* Zn/Zr co-substituted GaN in the layered hexagonal phase, kept flat, with cation-site fractions of 8.33% and 8.33%, respectively, wz (0001) in-plane lattice, ε∥ = -2%, 1 SQS, Ga40Zn4Zr4N48: r2SCAN+rVV10 average QTAIM atomic charge of Ga 1.68 e, average QTAIM atomic charge of Zn 1.10 e, average QTAIM atomic charge of Zr 2.32 e, average QTAIM atomic charge of N -1.69 e
* gallium-doped ZrO2, antipolar orthorhombic phase (Pbca), 12.5% of cation sites doped, 3.12% of oxygen sites vacant as compensation, coherent with the (001) plane of the polar phase at 0% biaxial strain, in its own most stable orientation, one SQS supercell (Zr28Ga4O62): r2SCAN+rVV10 average QTAIM atomic charge of Ga 2.00 e, average QTAIM atomic charge of Zr 2.68 e, average QTAIM atomic charge of O -1.34 e
* Mg/Ge co-substituted GaN in the layered hexagonal phase, kept flat, with cation-site fractions of 16.7% and 16.7%, respectively, zero stress, one Ga32Mg8Ge8N48 special quasirandom structure (SQS): r2SCAN+rVV10 average QTAIM atomic charge of Ga 1.70 e, average QTAIM atomic charge of Mg 1.71 e, average QTAIM atomic charge of Ge 2.09 e, average QTAIM atomic charge of N -1.77 e
* Sr/Hf co-substituted GaN in the layered hexagonal phase, kept flat, with cation-site fractions of 8.33% and 8.33%, respectively, zero stress, one Ga40Sr4Hf4N48 special quasirandom structure (SQS): r2SCAN+rVV10 average QTAIM atomic charge of Ga 1.66 e, average QTAIM atomic charge of Sr 1.41 e, average QTAIM atomic charge of Hf 2.39 e, average QTAIM atomic charge of N -1.70 e
* Be/Hf co-substituted GaN in the layered hexagonal phase, kept flat, with cation-site fractions of 16.7% and 16.7%, respectively, zero stress, one Ga32Be8Hf8N48 special quasirandom structure (SQS): r2SCAN+rVV10 average QTAIM atomic charge of Ga 1.68 e, average QTAIM atomic charge of Be 1.74 e, average QTAIM atomic charge of Hf 2.36 e, average QTAIM atomic charge of N -1.80 e
* Li/Nb co-substituted GaN in the layered hexagonal phase, kept flat, with cation-site fractions of 16.7% and 16.7%, respectively, zero stress, one Ga32Li8Nb8N48 special quasirandom structure (SQS): r2SCAN+rVV10 average QTAIM atomic charge of Ga 1.69 e, average QTAIM atomic charge of Li 0.88 e, average QTAIM atomic charge of Nb 2.37 e, average QTAIM atomic charge of N -1.67 e